Calculated properties

Within r²SCAN, CuPtNi2Al2 in Amm2 (-1.6% uniaxial strain along [001]) is found to have a volume of 12.4 Å³/atom.
La4Pd3Li in Pmm2 was studied in r²SCAN, where its volume equals 26.4 Å³/atom.
HfSi5N8 in F-43m was studied in SevenNet-0+D3(BJ) (machine-learned potential), where its volume equals 9.2 Å³/atom.
BaSrCl4 in P4/mmm (+2.4% equibiaxial strain in (110)) was studied in PBEsol+D3, where its volume equals 30.1 Å³/atom.
Within r²SCAN, Pd5Cu3 in P4/mmm is found to have a volume of 13.7 Å³/atom.
Within r²SCAN, Na2ZnF4 in I4/mmm is found to have a volume of 13.1 Å³/atom.
Within PET-OMat-S (machine-learned potential), Pb2Sn2STe3 in P4mm is found to have a volume of 33.0 Å³/atom.
BaRh3Cu2 in P6/mmm was studied in TM, where its volume equals 17.0 Å³/atom.
Within PET-OMat-S (machine-learned potential), Mo2CoNi2Si4 in P3m1 is found to have a volume of 14.1 Å³/atom.
Y2AsPO6 in R3m was studied in HSE, where its volume equals 17.2 Å³/atom.
Within r²SCAN, TiSn3S8 in R-3m (-1% equibiaxial strain in (11-20)) is found to have a volume of 22.5 Å³/atom.
Ce2O2Cl5 in Cmmm (-2.25% equibiaxial strain in (010)) was studied in MS0, where its volume equals 26.1 Å³/atom.
Within EAM (force field), Ni5Pt3 in I-4m2 is found to have a volume of 12.0 Å³/atom.
Ti4SnSe6Te4 in P3m1 was studied in rev-vdW-DF2, where its volume equals 24.6 Å³/atom.
SrP6 in Fddd (at 4 GPa) was studied in r²SCAN, where its volume equals 19.2 Å³/atom.
Within r2SCAN-L, B19 NbPt is found to have a volume of 16.5 Å³/atom.
Within GGA-PBEsol, GaSnBi in I4mm (+0.5% equibiaxial strain in (100)) is found to have a volume of 25.0 Å³/atom.
IrCuS4 in Cmmm was studied in r²SCAN, where its volume equals 17.9 Å³/atom.
Sc3GaAl2N6 in Cm was studied in SCAN, where its volume equals 12.1 Å³/atom.
Within PET-OMat-S (machine-learned potential), BaAuZn2Ga in I4mm is found to have a volume of 23.1 Å³/atom.
Within PET-OMat-S+D3(BJ) (machine-learned potential), MgZn6S6Se in R3m (+1% equibiaxial strain in (0001)) is found to have a volume of 20.6 Å³/atom.
Within MS0, CSi5 in C222 is found to have a volume of 16.4 Å³/atom.
Ir7In in Fm-3m was studied in DFT-LDA, where its volume equals 14.3 Å³/atom.
Cr6FeCoB4 in Amm2 (-0.8% equibiaxial strain in (001)) was studied in GGA-PBEsol, where its volume equals 8.8 Å³/atom.